Calculated properties

tetragonal Ni2HfMg in P4/mmm, no. 123; r2SCAN; electronic DOS at the Fermi energy: 0.61 per eV per atom
hexagonal Ga3IrCo2Zr3 in P-62m, no. 189; r2SCAN; average QTAIM atomic volume of Zr: 14.0 Å³; average QTAIM atomic volume of Co: 17.5 Å³; average QTAIM atomic volume of Ir: 21.6 Å³; average QTAIM atomic volume of Ga: 15.5 Å³
monoclinic Bi2Sr6PN in P21/c, no. 14; r²SCAN+rVV10; 6s orbital population per Bi atom (occupied states): 1.8; Bi 6s-band center vs. VBM (occupied states): -9.83 eV; 6p orbital population per Bi atom (occupied states): 4.9; Bi 6p-band center vs. VBM (occupied states): -1.29 eV; 3p orbital population per P atom (occupied states): 5.0; P 3p-band center vs. VBM (occupied states): -1.13 eV
InVF6 in Fm-3m; r²SCAN+U; effective DOS N_v (T = 300 K): 9.3e+20 cm⁻³; VB1–VB2 splitting in the spin channel of the VBM: 0.00 eV
hexagonal AlFe3Y2 in P63/mmc, no. 194; r2SCAN; optical absorption per unit volume of a small spherical particle in water between 400 and 700 nm: 15 μm²/μm³; optical absorption per unit volume of a small spherical particle in water between 700 and 1350 nm: 4.3 μm²/μm³
monoclinic C12H15IO6 in P21, no. 4; r²SCAN+rVV10; 5p orbital population per I atom (occupied states): 4.9; I 5p-band center vs. VBM (occupied states): -1.52 eV
monoclinic Cr5Mn3O16 in Cm, no. 8; HSE06; theoretical E_g: 1.01 eV
monoclinic C8H12MgN2O8 in P21/c, no. 14; r²SCAN+rVV10; average N Bader charge: -1.30 e; average H Bader charge: 0.28 e; average Mg Bader charge: 1.79 e; average C Bader charge: 0.99 e; average O Bader charge: -1.31 e
tetragonal AlPt9Zr2 in P4/mmm, no. 123; r2SCAN; 4d orbital population per Zr atom (occupied states): 2.9; occupied Zr 4d band centre relative to E_F: -3.86 eV; 5d orbital population per Pt atom (occupied states): 9.0; occupied Pt 5d band centre relative to E_F: -3.67 eV; 3p orbital population per Al atom (occupied states): 2.1; occupied Al 3p band centre relative to E_F: -5.06 eV
tetragonal Ga2PtTi2 in P4/mbm, no. 127; r2SCAN; 4p orbital population per Ga atom (occupied states): 2.5; occupied Ga 4p band centre relative to E_F: -3.33 eV
monoclinic UCu2Na3S6 in C2/m, no. 12; r2SCAN; net magnetic moment μ: 0.07 μ_B/atom
orthorhombic Fe2Rb3S4 in Pnma, no. 62; r²SCAN+rVV10; heat of formation: -1.12 eV atom⁻¹